{"formula": "Ti7TaN8", "sg": "Fm-3m", "xc": "DFT-r2SCAN", "vibrational free energy (50 K) [meV/atom]": 70, "vibrational free energy (100 K) [meV/atom]": 69, "vibrational free energy (200 K) [meV/atom]": 63, "vibrational free energy (298 K) [meV/atom]": 49, "vibrational free energy (600 K) [meV/atom]": -29, "vibrational free energy (1000 K) [meV/atom]": -186}
{"formula": "Li3LaY2Se6", "sg": "C2/m", "xc": "DFT-r2SCAN", "vibrational free energy (50 K) [meV/atom]": 25, "vibrational free energy (100 K) [meV/atom]": 21, "vibrational free energy (200 K) [meV/atom]": -2, "vibrational free energy (298 K) [meV/atom]": -35, "vibrational free energy (600 K) [meV/atom]": -182, "vibrational free energy (1000 K) [meV/atom]": -436}
{"formula": "C20H12MnN2O4", "sg": "C2/c", "xc": "r2SCAN+rVV10", "vibrational free energy (50 K) [meV/atom]": 195, "vibrational free energy (100 K) [meV/atom]": 194, "vibrational free energy (200 K) [meV/atom]": 189, "vibrational free energy (298 K) [meV/atom]": 180, "vibrational free energy (600 K) [meV/atom]": 134, "vibrational free energy (1000 K) [meV/atom]": 35}
{"formula": "Al1 Au1 S2", "sg": "P6_3/mmc, #194", "xc": "DFT-r2SCAN", "vibrational free energy (50 K) [meV/atom]": 44, "vibrational free energy (100 K) [meV/atom]": 40, "vibrational free energy (200 K) [meV/atom]": 24, "vibrational free energy (298 K) [meV/atom]": -2, "vibrational free energy (600 K) [meV/atom]": -120, "vibrational free energy (1000 K) [meV/atom]": -336}
{"formula": "Fe1 O4 P1", "sg": "Cmcm, #63", "xc": "r2SCAN+U", "vibrational free energy (50 K) [meV/atom]": 92, "vibrational free energy (100 K) [meV/atom]": 91, "vibrational free energy (200 K) [meV/atom]": 85, "vibrational free energy (298 K) [meV/atom]": 73, "vibrational free energy (600 K) [meV/atom]": 4, "vibrational free energy (1000 K) [meV/atom]": -138}
{"formula": "Bi1 Pt1 Sc1", "sg": "F-43m, #216", "xc": "DFT-r2SCAN", "vibrational free energy (50 K) [meV/atom]": 25, "vibrational free energy (100 K) [meV/atom]": 19, "vibrational free energy (200 K) [meV/atom]": -4, "vibrational free energy (298 K) [meV/atom]": -39, "vibrational free energy (600 K) [meV/atom]": -189, "vibrational free energy (1000 K) [meV/atom]": -447}
{"formula": "CsCuC2", "sg": "P42/mmc", "xc": "DFT-r2SCAN", "vibrational free energy (50 K) [meV/atom]": 66, "vibrational free energy (100 K) [meV/atom]": 60, "vibrational free energy (200 K) [meV/atom]": 38, "vibrational free energy (298 K) [meV/atom]": 7, "vibrational free energy (600 K) [meV/atom]": -125, "vibrational free energy (1000 K) [meV/atom]": -354}
{"formula": "F1 La1 O3 Si1", "sg": "P-62c, #190", "xc": "DFT-r2SCAN", "vibrational free energy (50 K) [meV/atom]": 76, "vibrational free energy (100 K) [meV/atom]": 74, "vibrational free energy (200 K) [meV/atom]": 65, "vibrational free energy (298 K) [meV/atom]": 48, "vibrational free energy (600 K) [meV/atom]": -37, "vibrational free energy (1000 K) [meV/atom]": -203}
{"formula": "Cd4TeSeS2", "sg": "I-42m", "xc": "r2SCAN+rVV10", "vibrational free energy (50 K) [meV/atom]": 25, "vibrational free energy (100 K) [meV/atom]": 18, "vibrational free energy (200 K) [meV/atom]": -8, "vibrational free energy (298 K) [meV/atom]": -46, "vibrational free energy (600 K) [meV/atom]": -203, "vibrational free energy (1000 K) [meV/atom]": -472}
{"formula": "Ba1 Ga2 Se4", "sg": "Cccm, #66", "xc": "r2SCAN+rVV10", "vibrational free energy (50 K) [meV/atom]": 26, "vibrational free energy (100 K) [meV/atom]": 20, "vibrational free energy (200 K) [meV/atom]": -4, "vibrational free energy (298 K) [meV/atom]": -39, "vibrational free energy (600 K) [meV/atom]": -190, "vibrational free energy (1000 K) [meV/atom]": -450}
{"formula": "Cr5 Ga2 Ti1", "sg": "P-4m2, #115", "xc": "DFT-r2SCAN", "vibrational free energy (50 K) [meV/atom]": 35, "vibrational free energy (100 K) [meV/atom]": 33, "vibrational free energy (200 K) [meV/atom]": 18, "vibrational free energy (298 K) [meV/atom]": -7, "vibrational free energy (600 K) [meV/atom]": -127, "vibrational free energy (1000 K) [meV/atom]": -346}
{"formula": "K1 Lu1 S2", "sg": "R-3m, #166", "xc": "DFT-r2SCAN", "vibrational free energy (50 K) [meV/atom]": 32, "vibrational free energy (100 K) [meV/atom]": 28, "vibrational free energy (200 K) [meV/atom]": 9, "vibrational free energy (298 K) [meV/atom]": -20, "vibrational free energy (600 K) [meV/atom]": -153, "vibrational free energy (1000 K) [meV/atom]": -388}
{"formula": "ZnCoTi(PO4)3", "sg": "R3c", "xc": "r2SCAN+U", "vibrational free energy (50 K) [meV/atom]": 89, "vibrational free energy (100 K) [meV/atom]": 88, "vibrational free energy (200 K) [meV/atom]": 80, "vibrational free energy (298 K) [meV/atom]": 66, "vibrational free energy (600 K) [meV/atom]": -9, "vibrational free energy (1000 K) [meV/atom]": -160}
{"formula": "Cl8 H2 K1 V1", "sg": "P-1, #2", "xc": "r2SCAN+rVV10", "vibrational free energy (50 K) [meV/atom]": 58, "vibrational free energy (100 K) [meV/atom]": 52, "vibrational free energy (200 K) [meV/atom]": 31, "vibrational free energy (298 K) [meV/atom]": 0.0, "vibrational free energy (600 K) [meV/atom]": -135, "vibrational free energy (1000 K) [meV/atom]": -369}
{"formula": "double perovskite NaPr2IrO6", "xc": "DFT-r2SCAN", "vibrational free energy (50 K) [meV/atom]": 59, "vibrational free energy (100 K) [meV/atom]": 57, "vibrational free energy (200 K) [meV/atom]": 46, "vibrational free energy (298 K) [meV/atom]": 27, "vibrational free energy (600 K) [meV/atom]": -69, "vibrational free energy (1000 K) [meV/atom]": -251}
{"formula": "V3O5", "sg": "P2/c", "xc": "r2SCAN+U", "vibrational free energy (50 K) [meV/atom]": 73, "vibrational free energy (100 K) [meV/atom]": 72, "vibrational free energy (200 K) [meV/atom]": 66, "vibrational free energy (298 K) [meV/atom]": 54, "vibrational free energy (600 K) [meV/atom]": -19, "vibrational free energy (1000 K) [meV/atom]": -171}